Calculated properties

| crystal | symmetry | method | calculated band gap [eV] |
|---|---|---|---|
| GaAlN2 | Pmmn | rSCAN | 2.7 |
| CsAg₂Cl₃ | Immm, #71 | DFT (PBEsol) | 1.5 |